## iridium monoboride (IrB) in Cmcm, #63
r²SCAN results
Ir 5d orbital occupancy per atom: 7.8
centroid of the occupied Ir 5d PDOS (EF = 0): -4.39 eV
B 2p orbital occupancy per atom: 2.4
centroid of the occupied B 2p PDOS (EF = 0): -5.76 eV